First-principles data

An O atom (of a hydroxyl; neighbours Zn at 1.98 Å (which has 4 O), Zn at 2.07 Å (5 O), Zn at 2.40 Å (5 O); H at 0.977 Å; 0.98 Å from the defect) at interstitial H (charge +1; as a hydroxyl; nearest metals Zn at 2.4 Å, Zn at 2.5 Å, Zn at 2.6 Å, Zn at 2.8 Å and Zn at 2.8 Å) in amorphous Ga-Zn oxide (Ga:Zn = 1:5) (1 eV broadening, energy scale calibrated to ZnO's measured peak) was studied in LAK with a full core hole on r²SCAN geometries (remark: not checked against measurements; a learned potential made the glass), where its O K-edge absorption intensity at the top of peak 1 of 3 (as a cross section) equals 1.31 Mb, its σ_peak (O K-edge, 2nd of 3 peaks) equals 0.55 Mb and its photoabsorption cross-section σ at the 3rd of 3 O K-edge peaks equals 0.48 Mb.

Within r²SCAN with half a core hole, an O atom (neighbours Zn at 1.88 Å (which has 3 O), Ga at 1.90 Å (4 O), Zn at 1.99 Å (4 O), In at 2.21 Å (6 O)) in amorphous InGaZnO4 of low density (5.53 g/cm³) (defect-free, quenched sample 5, 1 eV broadening, energy scale calibrated to ZnO's measured peak) (remark: not checked against measurements; a learned potential made the glass) is found to have an O K-edge absorption intensity at the top of peak 1 of 4 (as a cross section) of 1.07 Mb, a σ_peak (O K-edge, 2nd of 4 peaks) of 1.41 Mb, a photoabsorption cross-section σ at the 3rd of 4 O K-edge peaks of 0.92 Mb and an O K-edge absorption cross section at the 4th of 4 peaks of 0.44 Mb.

Within LAK with a full core hole on r²SCAN geometries, an O atom (neighbours In at 2.11 Å (which has 6 O), In at 2.13 Å (6 O), In at 2.20 Å (5 O), In at 2.35 Å (6 O); 2.3 Å from the defect) at an O vacancy (charge +2; the missing O was bonded to 4 In; nearest metals In at 2.1 Å, In at 2.3 Å, In at 2.6 Å, In at 2.7 Å and In at 3.3 Å) in amorphous-phase In2O3 (1 eV broadening, energy scale calibrated to ZnO's measured peak) (remark: not checked against measurements; a learned potential made the glass) is found to have an O K-edge absorption intensity at the top of peak 1 of 4 (as a cross section) of 1.09 Mb, a σ_peak (O K-edge, 2nd of 4 peaks) of 0.58 Mb, a photoabsorption cross-section σ at the 3rd of 4 O K-edge peaks of 0.64 Mb and an O K-edge absorption cross section at the 4th of 4 peaks of 0.45 Mb.

The mean spectrum of 8 random O atoms in amorphous In-Ga-Zn oxide (In:Ga:Zn = 2:3:1) (defect-free, quenched sample 8, 1 eV broadening, energy scale calibrated to ZnO's measured peak) was studied in r²SCAN with half a core hole (remark: not checked against measurements; a learned potential made the glass), where its O K-edge absorption intensity at the top of peak 1 of 2 (as a cross section) equals 0.96 Mb and its σ_peak (O K-edge, 2nd of 2 peaks) equals 0.99 Mb.

Within r²SCAN with a full core hole, an O atom (neighbours In at 2.23 Å (which has 5 O), In at 2.24 Å (6 O), In at 2.28 Å (6 O), In at 2.33 Å (5 O)) in amorphous In-Ga-Zn oxide (In:Ga:Zn = 3:2:1) (defect-free, quenched sample 1, 1 eV broadening, energy scale calibrated to ZnO's measured peak) (remark: not checked against measurements; a learned potential made the glass) is found to have an O K-edge absorption intensity at the top of peak 1 of 3 (as a cross section) of 1.01 Mb, a σ_peak (O K-edge, 2nd of 3 peaks) of 1.01 Mb and a photoabsorption cross-section σ at the 3rd of 3 O K-edge peaks of 0.36 Mb.

An O atom (neighbours Ga at 1.81 Å (which has 4 O), Ga at 1.84 Å (4 O), Ga at 2.16 Å (5 O)) in amorphous-phase Ga2O3 (defect-free, quenched sample 7, 1 eV broadening, energy scale calibrated to ZnO's measured peak) was studied in LAK with a full core hole on r²SCAN geometries (remark: not checked against measurements; a learned potential made the glass), where its O K-edge absorption intensity at the top of peak 1 of 3 (as a cross section) equals 1.00 Mb, its σ_peak (O K-edge, 2nd of 3 peaks) equals 0.88 Mb and its photoabsorption cross-section σ at the 3rd of 3 O K-edge peaks equals 0.44 Mb.

An O atom (of a hydroxyl; neighbours Ga at 1.97 Å (which has 4 O), Zn at 1.98 Å (4 O); H at 0.979 Å; 0.98 Å from the defect) at interstitial H (charge +1; as a hydroxyl; nearest metals Zn at 2.3 Å, Ga at 2.4 Å, Ga at 2.8 Å, Zn at 3.0 Å and Zn at 3.1 Å) in amorphous Ga-Zn mixed oxide with a molar Ga-to-Zn ratio of 1:2 (1 eV broadening, energy scale calibrated to ZnO's measured peak) was studied in r²SCAN with half a core hole (remark: not checked against measurements; a learned potential made the glass; includes a lasting rearrangement of the glass), where its O K-edge peak absorption cross section (single peak) equals 1.65 Mb.

An O atom (neighbours Ga at 1.76 Å (which has 4 O), Ga at 1.77 Å (4 O)) in amorphous In-Ga oxide (In:Ga = 1:2) (defect-free, quenched sample 7, 1 eV broadening, energy scale calibrated to ZnO's measured peak) was studied in LAK with a full core hole on r²SCAN geometries (remark: not checked against measurements; a learned potential made the glass), where its O K-edge absorption intensity at the top of peak 1 of 4 (as a cross section) equals 0.98 Mb, its σ_peak (O K-edge, 2nd of 4 peaks) equals 0.50 Mb, its photoabsorption cross-section σ at the 3rd of 4 O K-edge peaks equals 0.50 Mb and its O K-edge absorption cross section at the 4th of 4 peaks equals 0.37 Mb.

An O atom (neighbours Zn at 1.98 Å (which has 4 O), In at 2.06 Å (5 O), In at 2.10 Å (5 O); 2.53 Å from the defect) at an O vacancy (charge 0; the missing O was bonded to 2 In and 2 Zn; nearest metals In at 2.0 Å, Zn at 2.0 Å, Zn at 2.1 Å, In at 2.4 Å and Zn at 3.4 Å) in amorphous In-Zn oxide (In:Zn = 1:2) (1 eV broadening, energy scale calibrated to ZnO's measured peak) was studied in LAK with a full core hole on r²SCAN geometries (remark: not checked against measurements; a learned potential made the glass; it may ionize in a larger cell), where its O K-edge absorption intensity at the top of peak 1 of 3 (as a cross section) equals 0.89 Mb, its σ_peak (O K-edge, 2nd of 3 peaks) equals 0.65 Mb and its photoabsorption cross-section σ at the 3rd of 3 O K-edge peaks equals 0.50 Mb.

The mean spectrum of 8 random O atoms in amorphous In-Zn mixed oxide with a molar In-to-Zn ratio of 2:1 (defect-free, quenched sample 7, 1 eV broadening, energy scale calibrated to ZnO's measured peak) was studied in r²SCAN with a full core hole (remark: not checked against measurements; a learned potential made the glass), where its O K-edge absorption intensity at the top of peak 1 of 2 (as a cross section) equals 0.94 Mb and its σ_peak (O K-edge, 2nd of 2 peaks) equals 0.78 Mb.

Within r²SCAN with a full core hole, an O atom (neighbours Ga at 1.81 Å (which has 4 O), Ga at 1.92 Å (5 O), Zn at 2.02 Å (4 O)) in amorphous Ga-Zn mixed oxide with a molar Ga-to-Zn ratio of 5:1 (defect-free, quenched sample 5, 1 eV broadening, energy scale calibrated to ZnO's measured peak) (remark: not checked against measurements; a learned potential made the glass) is found to have an O K-edge absorption intensity at the top of peak 1 of 3 (as a cross section) of 0.96 Mb, a σ_peak (O K-edge, 2nd of 3 peaks) of 0.92 Mb and a photoabsorption cross-section σ at the 3rd of 3 O K-edge peaks of 0.42 Mb.

An O atom (neighbours Ga at 1.83 Å (which has 4 O), Ga at 1.87 Å (5 O), Ga at 2.26 Å (6 O)) in amorphous In-Ga-Zn-O (In:Ga:Zn = 1:4:1) (defect-free, quenched sample 8, 1 eV broadening, energy scale calibrated to ZnO's measured peak) was studied in r²SCAN with a full core hole (remark: not checked against measurements; a learned potential made the glass), where its O K-edge absorption intensity at the top of peak 1 of 3 (as a cross section) equals 1.52 Mb, its σ_peak (O K-edge, 2nd of 3 peaks) equals 0.58 Mb and its photoabsorption cross-section σ at the 3rd of 3 O K-edge peaks equals 0.41 Mb.

Within r²SCAN with a full core hole, the mean spectrum of 8 random O atoms in amorphous In-Ga-Zn-O (In:Ga:Zn = 1:3:6) (defect-free, quenched sample 6, 1 eV broadening, energy scale calibrated to ZnO's measured peak) (remark: not checked against measurements; a learned potential made the glass) is found to have an O K-edge peak absorption cross section (single peak) of 1.02 Mb.

The mean spectrum of 8 random O atoms in amorphous In-Ga oxide (In:Ga = 1:1) (defect-free, quenched sample 6, 1 eV broadening, energy scale calibrated to ZnO's measured peak) was studied in r²SCAN with half a core hole (remark: not checked against measurements; a learned potential made the glass), where its O K-edge peak absorption cross section (single peak) equals 1.16 Mb.

Within r²SCAN with half a core hole, an O atom (neighbours Zn at 1.95 Å (which has 4 O), Zn at 2.04 Å (4 O), In at 2.13 Å (6 O), In at 2.32 Å (6 O)) in amorphous In-Ga-Zn-O (In:Ga:Zn = 4:2:3) (defect-free, quenched sample 5, 1 eV broadening, energy scale calibrated to ZnO's measured peak) (remark: not checked against measurements; a learned potential made the glass) is found to have an O K-edge absorption intensity at the top of peak 1 of 3 (as a cross section) of 1.09 Mb, a σ_peak (O K-edge, 2nd of 3 peaks) of 1.00 Mb and a photoabsorption cross-section σ at the 3rd of 3 O K-edge peaks of 0.73 Mb.

Within r²SCAN with a full core hole, an O atom (neighbours Zn at 1.90 Å (which has 4 O), Zn at 1.97 Å (4 O), Zn at 2.01 Å (4 O), In at 2.07 Å (5 O); 2.3 Å from the defect) at an O vacancy (charge +2; the missing O was bonded to 2 In and 2 Zn; nearest metals In at 2.2 Å, Zn at 2.3 Å, Zn at 2.5 Å, In at 2.7 Å and Zn at 2.9 Å) in amorphous In-Zn mixed oxide with a molar In-to-Zn ratio of 1:1 (1 eV broadening, energy scale calibrated to ZnO's measured peak) (remark: not checked against measurements; a learned potential made the glass; includes a lasting rearrangement of the glass) is found to have an O K-edge absorption intensity at the top of peak 1 of 3 (as a cross section) of 0.97 Mb, a σ_peak (O K-edge, 2nd of 3 peaks) of 0.68 Mb and a photoabsorption cross-section σ at the 3rd of 3 O K-edge peaks of 0.39 Mb.

Within r²SCAN with half a core hole, an O atom (neighbours Ga at 1.80 Å (which has 4 O), Zn at 1.88 Å (4 O), Zn at 2.03 Å (4 O)) in amorphous Ga-Zn mixed oxide with a molar Ga-to-Zn ratio of 1:1 (defect-free, quenched sample 2, 1 eV broadening, energy scale calibrated to ZnO's measured peak) (remark: not checked against measurements; a learned potential made the glass) is found to have an O K-edge absorption intensity at the top of peak 1 of 3 (as a cross section) of 1.32 Mb, a σ_peak (O K-edge, 2nd of 3 peaks) of 0.68 Mb and a photoabsorption cross-section σ at the 3rd of 3 O K-edge peaks of 0.51 Mb.

An O atom (of a hydroxyl; neighbours Zn at 2.08 Å (which has 4 O), Zn at 2.08 Å (4 O), In at 2.17 Å (6 O); H at 0.987 Å; 0.99 Å from the defect) at interstitial H (charge +1; as a hydroxyl; nearest metals Zn at 2.5 Å, Zn at 2.5 Å, In at 2.6 Å, In at 2.7 Å and In at 2.8 Å) in amorphous In-Ga-Zn-O (In:Ga:Zn = 1:3:2) (1 eV broadening, energy scale calibrated to ZnO's measured peak) was studied in LAK with a full core hole on r²SCAN geometries (remark: not checked against measurements; a learned potential made the glass), where its O K-edge peak absorption cross section (single peak) equals 1.46 Mb.

Within LAK with a full core hole on r²SCAN geometries, an O atom (neighbours Ga at 1.77 Å (which has 3 O), Zn at 1.98 Å (4 O), In at 2.10 Å (5 O); 3.03 Å from the defect) at an O vacancy (charge 0; the missing O was bonded to 1 In and 2 Ga; nearest metals Ga at 1.6 Å, In at 1.9 Å, Ga at 2.4 Å, Zn at 2.8 Å and In at 3.6 Å) in amorphous In-Ga-Zn-O (In:Ga:Zn = 1:2:1) (1 eV broadening, energy scale calibrated to ZnO's measured peak) (remark: not checked against measurements; a learned potential made the glass) is found to have an O K-edge absorption intensity at the top of peak 1 of 3 (as a cross section) of 0.86 Mb, a σ_peak (O K-edge, 2nd of 3 peaks) of 1.01 Mb and a photoabsorption cross-section σ at the 3rd of 3 O K-edge peaks of 0.61 Mb.

Within LAK with a full core hole on r²SCAN geometries, an O atom (neighbours Ga at 1.86 Å (which has 4 O), Zn at 1.97 Å (4 O), Zn at 2.10 Å (4 O), In at 2.39 Å (6 O)) in amorphous In-Ga-Zn-O (In:Ga:Zn = 1:1:2) (defect-free, quenched sample 7, 1 eV broadening, energy scale calibrated to ZnO's measured peak) (remark: not checked against measurements; a learned potential made the glass) is found to have an O K-edge absorption intensity at the top of peak 1 of 2 (as a cross section) of 1.51 Mb and a σ_peak (O K-edge, 2nd of 2 peaks) of 0.44 Mb.

An O atom (neighbours In at 2.14 Å (which has 5 O), In at 2.32 Å (6 O), In at 2.34 Å (6 O), In at 2.41 Å (6 O)) in amorphous In-Ga-Zn-O (In:Ga:Zn = 3:1:1) (defect-free, quenched sample 6, 1 eV broadening, energy scale calibrated to ZnO's measured peak) was studied in r²SCAN with a full core hole (remark: not checked against measurements; a learned potential made the glass), where its O K-edge absorption intensity at the top of peak 1 of 2 (as a cross section) equals 0.94 Mb and its σ_peak (O K-edge, 2nd of 2 peaks) equals 0.78 Mb.

An O atom (neighbours In at 2.05 Å (which has 5 O), In at 2.11 Å (5 O), In at 2.12 Å (6 O)) in amorphous In-Ga-Zn-O (In:Ga:Zn = 10:1:1) (defect-free, quenched sample 7, 1 eV broadening, energy scale calibrated to ZnO's measured peak) was studied in r²SCAN with half a core hole (remark: not checked against measurements; a learned potential made the glass), where its O K-edge absorption intensity at the top of peak 1 of 3 (as a cross section) equals 0.99 Mb, its σ_peak (O K-edge, 2nd of 3 peaks) equals 0.87 Mb and its photoabsorption cross-section σ at the 3rd of 3 O K-edge peaks equals 0.53 Mb.

An O atom (neighbours Zn at 1.97 Å (which has 4 O), Zn at 1.98 Å (5 O), In at 2.10 Å (6 O), In at 2.27 Å (5 O)) in amorphous In-Ga-Zn oxide (In:Ga:Zn = 1:1:4) (defect-free, quenched sample 6, 1 eV broadening, energy scale calibrated to ZnO's measured peak) was studied in r²SCAN with a full core hole (remark: not checked against measurements; a learned potential made the glass), where its O K-edge absorption intensity at the top of peak 1 of 2 (as a cross section) equals 0.68 Mb and its σ_peak (O K-edge, 2nd of 2 peaks) equals 1.12 Mb.

An O atom (neighbours Zn at 1.94 Å (which has 4 O), Zn at 1.95 Å (5 O), Zn at 1.96 Å (4 O), Zn at 2.02 Å (4 O)) in amorphous In-Ga-Zn oxide (In:Ga:Zn = 2:1:2) (defect-free, quenched sample 5, 1 eV broadening, energy scale calibrated to ZnO's measured peak) was studied in r²SCAN with half a core hole (remark: not checked against measurements; a learned potential made the glass), where its O K-edge absorption intensity at the top of peak 1 of 3 (as a cross section) equals 1.43 Mb, its σ_peak (O K-edge, 2nd of 3 peaks) equals 1.14 Mb and its photoabsorption cross-section σ at the 3rd of 3 O K-edge peaks equals 0.52 Mb.

An O atom (neighbours In at 2.09 Å (which has 4 O), In at 2.13 Å (4 O), In at 2.26 Å (6 O), In at 2.34 Å (6 O); 2.61 Å from the defect) at an O vacancy (charge +2; the missing O was bonded to 3 In and 1 Zn; nearest metals Zn at 2.5 Å, In at 2.6 Å, In at 2.7 Å, In at 2.7 Å and In at 3.0 Å) in amorphous In-Zn mixed oxide with a molar In-to-Zn ratio of 5:1 (1 eV broadening, energy scale calibrated to ZnO's measured peak) was studied in r²SCAN with half a core hole (remark: not checked against measurements; a learned potential made the glass), where its O K-edge absorption intensity at the top of peak 1 of 2 (as a cross section) equals 1.16 Mb and its σ_peak (O K-edge, 2nd of 2 peaks) equals 0.93 Mb.

Within r²SCAN with half a core hole, an O atom (neighbours Ga at 1.85 Å (which has 4 O), Ga at 1.96 Å (5 O), In at 2.13 Å (5 O)) in amorphous In-Ga oxide (In:Ga = 1:5) (defect-free, quenched sample 2, 1 eV broadening, energy scale calibrated to ZnO's measured peak) (remark: not checked against measurements; a learned potential made the glass) is found to have an O K-edge absorption intensity at the top of peak 1 of 4 (as a cross section) of 1.27 Mb, a σ_peak (O K-edge, 2nd of 4 peaks) of 0.81 Mb, a photoabsorption cross-section σ at the 3rd of 4 O K-edge peaks of 0.64 Mb and an O K-edge absorption cross section at the 4th of 4 peaks of 0.88 Mb.

An O atom (neighbours Ga at 1.86 Å (which has 4 O), Ga at 1.87 Å (4 O), In at 2.17 Å (6 O)) in amorphous In-Ga-Zn-O (In:Ga:Zn = 2:2:1) (defect-free, quenched sample 8, 1 eV broadening, energy scale calibrated to ZnO's measured peak) was studied in r²SCAN with half a core hole (remark: not checked against measurements; a learned potential made the glass), where its O K-edge absorption intensity at the top of peak 1 of 2 (as a cross section) equals 1.19 Mb and its σ_peak (O K-edge, 2nd of 2 peaks) equals 1.19 Mb.